| formula | system | theory | remark | segregation energy from a substitutional site in bulk NiAl (negative if bound) (most stable site) [eV] |
|---|---|---|---|---|
| Σ3 (112)[1-10] symmetric tilt CSL boundary in CsCl-type NiAl with Ni substituted by Mo | 1 solute atom per 0.80 nm² | PBEsol | not checked against measurements | -0.33 |